Computed values

At the HSE06@PBE level, InBAlN3 in P2_1, No. 4 (-3.6% uniaxial strain along [010], other dimensions held) shows a calculated energy band gap of 3.6 eV.
According to WC, ZnGeCSe in I2_12_12_1, No. 24 (at 20 GPa) has a volume per atom of 15 Å^3/atom.
According to r2SCAN meta-GGA, MgCdSn2O4 in Pm has a CBM effective mass of 0.44 m₀.
At the GGA-PBEsol level, W2CGe in R-3m, No. 166 shows a volume per atom of 13 Å^3/atom.
According to SCAN, SnWS4 in P3m1 (remark: doubtful: it includes the strain energy of another functional's geometry) has a formation energy from the elements of -0.4 eV per atom.
According to DFT-LDA, LaAlO3 in Imma, No. 74 (-1% biaxial strain in the (001) plane) (remark: doubtful) has a directionally averaged hole effective mass (harmonic mean) of 1.003 m₀.
According to HSE06@PBE, Sn3SO6 in Cmcm, No. 63 has a calculated energy band gap of 3.4 eV.
According to SevenNet-l3i5+D3(BJ) (machine-learned potential), BaSrZr2O6 in Pmm2, No. 25 has a formation energy from the elements of -3.3 eV per atom.
According to PBE+D3(BJ), Ga2B2N3P in Pmm2, No. 25 (at 8 GPa) has a cell length a of 2.622 Å, a lattice parameter b of 2.824 Å, a c-axis lattice parameter of 10.97 Å, a ρ_calc of 4.784 g cm⁻³, a mean NN distance of 1.727 Å and a shortest Ga nearest-neighbour distance of 1.838 Å.
According to GGA-PBEsol, MnHgSSe in P3m1, No. 156 (at 1 GPa) (remark: doubtful) has an average DOS within approximately ±0.2 eV of the Fermi level of 0.097 states/eV per atom and a spin polarization ratio near the Fermi energy of 3.45 %.
At the r2SCAN meta-GGA level, In2Ga2AlSb5 in R3m, No. 160 (+1.5% biaxial strain in the (0001) plane, other dimensions held) shows an energy difference ΔE with respect to the unstrained lattice of 5.107 meV atom⁻¹ and a half-trace of the in-plane stress tensor (compression negative) of 1.664 GPa.
At the GGA-PBEsol level, Ni2GeSi in Pmn2_1, No. 31 (+3% biaxial strain in the (001) plane) shows an average DOS within approximately ±0.2 eV of the Fermi level of 0.273 states/eV per atom and a half-trace of the in-plane stress tensor (compression negative) of 6.352 GPa.
At the GGA-PBE level, Ni4GeSi in P-6m2, No. 187 shows an average DOS within approximately ±0.2 eV of the Fermi level of 0.603 states/eV per atom.
At the GGA-PBE level, HfSiC2 in P63mc (+1% biaxial strain in the (0001) plane) (remark: without LO-TO splitting) shows a top zone-centre optical mode of 795 cm^-1.
According to WC, BaSrAu10 in P6/mmm, No. 191 (+0.8% uniaxial strain along [0001]) has an average DOS within approximately ±0.4 eV of the Fermi level of 0.350 states/eV per atom.
According to optB88-vdW, ScCrB4 in Pmmm, No. 47 (remark: doubtful: it includes the strain energy of another functional's geometry) has a formation energy from the elements of -0.7 eV per atom.